MgMoN2 [P63/mmc, hexagonal], Mg-site Pt, 1 of 8 replaced
functional: DFT (r2SCAN)
substitution energy: 6.67 eV

Nb2S [C2/m], N substituting for S (site 1 of 2), 1 in 12
functional: DFT (r2SCAN)
substitution energy: 1.48 eV

RuAl2 [I4/mmm, tetragonal], Al-site Mn, 1 of 32 replaced
functional: MACE-MPA-0 (machine-learned potential)
substitution energy: 1.15 eV

gold, Rh on a lattice site, 1 of 27 replaced
functional: DFT-PBEsol
remark: doubtful
substitution energy: 0.35 eV

Ti5Al2CN2 [R-3m, rhombohedral], Ti-site Bi (next to 6 N), 1 of 20 replaced
functional: PET-MAD-S 1.6 (machine-learned potential)
substitution energy: 9.53 eV

La4AgZn3 [P4/mmm, tetragonal], Ag-site Mg, 1 of 4 replaced
functional: hybrid DFT (HSE06)
substitution energy: 0.38 eV

Mg3Y4Ga [P4/mmm, tetragonal], Mg-site In (next to 6 Mg and 8 Y), 1 of 12 replaced
functional: optB86b-vdW
remark: doubtful: it includes the strain energy of another functional's geometry
substitution energy: -1.13 eV

paramontroseite VO2 [Pnma], Pt substituting for V, 1 in 8
functional: hybrid DFT (HSE06)
remark: doubtful: it includes the strain energy of another functional's geometry
substitution energy: 6.21 eV